First-principles data

(110) cubic CTi surface, film thickness 6.1 Å
functional: LDA
density of states within about 0.2 eV of the Fermi level: 0.249 states/eV per atom

GaP, (110) film, about 10 Å thick, with Sb for the outermost P
functional: PBE+D3(BJ)
remark: doubtful
density of states within about 0.2 eV of the Fermi level: 0.070 states/eV per atom

body-centered cubic K
functional: PBE
density of states within about 0.2 eV of the Fermi level: 0.739 states/eV per atom
mean Fermi velocity: 8.365 10⁵ m/s

(100) orthorhombic GeNi surface, film thickness 5.4 Å
functional: r2SCAN
density of states within about 0.2 eV of the Fermi level: 0.622 states/eV per atom

(100) Cu2Sb-type AlGeMn surface (space group P4/nmm), film thickness 7.7 Å
functional: LDA
density of states within about 0.2 eV of the Fermi level: 0.632 states/eV per atom
spin polarisation near the Fermi level: -10.37 %
largest spin moment on one atom: 3.055 μB

HgIn2, (100)-oriented slab, thickness of about 9 Å, with substitution of the outermost Hg by Zn
functional: PBEsol
remark: doubtful
density of states within about 0.2 eV of the Fermi level: 0.461 states/eV per atom

GeHfV, (001)-oriented slab, around 7 Å in thickness, indices relative to the ordered structure's axes, outermost Ge exchanged for As
functional: PBEsol
density of states within about 0.2 eV of the Fermi level: 0.601 states/eV per atom

(111) beta-Co surface, film thickness 10.0 Å
functional: PBEsol
density of states within about 0.2 eV of the Fermi level: 1.124 states/eV per atom
spin polarisation near the Fermi level: -73.50 %
largest spin moment on one atom: 1.728 μB

(010) Mo2Ti surface (space group Fmmm), film thickness 6.9 Å
functional: LDA
density of states within about 0.2 eV of the Fermi level: 1.350 states/eV per atom

HfSe4V (space group P2/m)
functional: PBE+D3(BJ)
density of states within about 0.2 eV of the Fermi level: 0.456 states/eV per atom
spin polarisation near the Fermi level: 70.33 %
largest spin moment on one atom: 1.197 μB

BrFeMnP (space group Pmm2), ultrathin sheet, 1 ML
functional: rVV10
density of states within about 0.2 eV of the Fermi level: 0.736 states/eV per atom
spin polarisation near the Fermi level: 46.43 %
largest spin moment on one atom: 2.367 μB

(001) NTi surface, film thickness 6.3 Å
functional: WC
density of states within about 0.2 eV of the Fermi level: 0.387 states/eV per atom